First-principles data

| crystal | symmetry | theory | compression modulus [GPa] |
|---|---|---|---|
| tetragonal TiGaAl | P4/nmm, tetragonal | GGA-PBEsol | 112 |